DFT results

PBEsol gives V6PdSn (P3) a formation energy of -0.12 eV/atom.
r2SCAN predicts that LuMgF₅ (#15) has a formation energy of -4.14 eV/atom.
r²SCAN+D3(BJ) gives TiSnSe₂Te₂ (#10) a formation energy of -0.62 eV/atom.
PBEsol predicts that Al₅Sc₃ (#65) has a formation energy of -0.43 eV/atom.